{"formula": "Rb8Ta6O19", "sg": "I4/m", "case": "temperature: 300", "xc": "r2SCAN", "lattice contribution to the thermal conductivity at room temperature, maximized over direction (Boltzmann equation, r2SCAN functional) [W/(m K)]": 0.62, "lattice contribution to the thermal conductivity at room temperature (directional average, single isotope per element, r2SCAN + BTE) [W/(m K)]": 0.59, "four-phonon (4ph) share of scattering among the phonons responsible for heat transport at room temperature from the Peierls–Boltzmann equation in r2SCAN [%]": 17.0, "Λ_50 at room temperature (phonon BTE, r2SCAN) [nm]": 8.5, "lattice thermal conductivity along the a axis at room temperature from the Boltzmann transport equation with r2SCAN [W/(m K)]": 0.57, "κ_lat,b (300 K, BTE, r2SCAN) [W/(m K)]": 0.57}
{"formula": "Ge2SiO6", "sg": "P4_2/mnm", "case": "temperature: 300", "xc": "r2SCAN", "lattice contribution to the thermal conductivity at room temperature, maximized over direction (Boltzmann equation, r2SCAN functional) [W/(m K)]": 42.40, "lattice contribution to the thermal conductivity at room temperature (directional average, single isotope per element, r2SCAN + BTE) [W/(m K)]": 38.09, "four-phonon (4ph) share of scattering among the phonons responsible for heat transport at room temperature from the Peierls–Boltzmann equation in r2SCAN [%]": 2.0, "Λ_50 at room temperature (phonon BTE, r2SCAN) [nm]": 90.1, "lattice thermal conductivity along the a axis at room temperature from the Boltzmann transport equation with r2SCAN [W/(m K)]": 33.35, "κ_lat,b (300 K, BTE, r2SCAN) [W/(m K)]": 33.35}
{"formula": "LaBiO3", "sg": "R3c", "case": "temperature: 300", "xc": "r2SCAN", "lattice contribution to the thermal conductivity at room temperature, maximized over direction (Boltzmann equation, r2SCAN functional) [W/(m K)]": 2.68, "lattice contribution to the thermal conductivity at room temperature (directional average, single isotope per element, r2SCAN + BTE) [W/(m K)]": 2.53, "four-phonon (4ph) share of scattering among the phonons responsible for heat transport at room temperature from the Peierls–Boltzmann equation in r2SCAN [%]": 9.5, "Λ_50 at room temperature (phonon BTE, r2SCAN) [nm]": 16.7, "lattice thermal conductivity along the a axis at room temperature from the Boltzmann transport equation with r2SCAN [W/(m K)]": 2.68, "κ_lat,b (300 K, BTE, r2SCAN) [W/(m K)]": 2.68}
{"formula": "HfZrO4", "sg": "Pmma", "case": "temperature: 300", "xc": "r2SCAN", "lattice contribution to the thermal conductivity at room temperature, maximized over direction (Boltzmann equation, r2SCAN functional) [W/(m K)]": 16.71, "lattice contribution to the thermal conductivity at room temperature (directional average, single isotope per element, r2SCAN + BTE) [W/(m K)]": 13.14, "four-phonon (4ph) share of scattering among the phonons responsible for heat transport at room temperature from the Peierls–Boltzmann equation in r2SCAN [%]": 9.2, "Λ_50 at room temperature (phonon BTE, r2SCAN) [nm]": 35.0, "lattice thermal conductivity along the a axis at room temperature from the Boltzmann transport equation with r2SCAN [W/(m K)]": 16.71, "κ_lat,b (300 K, BTE, r2SCAN) [W/(m K)]": 16.19}
{"formula": "CsIO3", "sg": "I4cm", "case": "temperature: 300", "xc": "r2SCAN", "lattice contribution to the thermal conductivity at room temperature, maximized over direction (Boltzmann equation, r2SCAN functional) [W/(m K)]": 0.83, "lattice contribution to the thermal conductivity at room temperature (directional average, single isotope per element, r2SCAN + BTE) [W/(m K)]": 0.82, "four-phonon (4ph) share of scattering among the phonons responsible for heat transport at room temperature from the Peierls–Boltzmann equation in r2SCAN [%]": 13.5, "Λ_50 at room temperature (phonon BTE, r2SCAN) [nm]": 9.2, "lattice thermal conductivity along the a axis at room temperature from the Boltzmann transport equation with r2SCAN [W/(m K)]": 0.81, "κ_lat,b (300 K, BTE, r2SCAN) [W/(m K)]": 0.81}
{"formula": "K2NaTlZn6O8", "sg": "P2_1", "case": "temperature: 300", "xc": "r2SCAN", "lattice contribution to the thermal conductivity at room temperature, maximized over direction (Boltzmann equation, r2SCAN functional) [W/(m K)]": 1.38, "lattice contribution to the thermal conductivity at room temperature (directional average, single isotope per element, r2SCAN + BTE) [W/(m K)]": 1.11, "four-phonon (4ph) share of scattering among the phonons responsible for heat transport at room temperature from the Peierls–Boltzmann equation in r2SCAN [%]": 12.1, "Λ_50 at room temperature (phonon BTE, r2SCAN) [nm]": 7.9, "lattice thermal conductivity along the a axis at room temperature from the Boltzmann transport equation with r2SCAN [W/(m K)]": 0.85, "κ_lat,b (300 K, BTE, r2SCAN) [W/(m K)]": 1.12}
{"formula": "BeO", "sg": "P4_2/mnm", "xc": "r2SCAN", "lattice contribution to the thermal conductivity at room temperature, maximized over direction (Boltzmann equation, r2SCAN functional) [W/(m K)]": 299.85}
{"formula": "BeGa2O4", "sg": "Pnma", "xc": "r2SCAN", "lattice contribution to the thermal conductivity at room temperature, maximized over direction (Boltzmann equation, r2SCAN functional) [W/(m K)]": 14.00, "lattice heat conductivity over linear thermal expansivity (λ_lat/α) at room temperature with the r2SCAN functional [MW/m]": 1.59}